Computed values

Within r2SCAN+rVV10, MoOCl4 adsorbed on a full inhibitor layer of acetylacetone (enol) (bound by Hacac → C5H7O2* + ½ H2; 3.4 per nm²) on bare (100) face of TiN (supercell area of 1.78 nm²) (remark: its electronic state is in doubt; the adsorbed precursor is ionized, so this holds only at about one per cell) is found to have a d_min(Mo_molecule–H_inhibitor) of 2.98 Å, a height of the precursor Mo atom above the topmost heavy atom of the undisturbed layer of 3.1 Å and a net QTAIM (Bader) charge of the adsorbed species of -0.90 e.